Crystal & System & Functional & Remark & ¹⁷O QCC (C_Q) [MHz] & η (EFG) \\
\hline
amorphous InGaZnO4 of low density (5.24 g/cm³) & O atom (bonded to 3 In and 1 Zn at 2.06 to 2.27 Å), defect-free, quenched sample 5 & r2SCAN & such values missed their lab check; a learned potential made the glass & 3.71 & 0.35 \\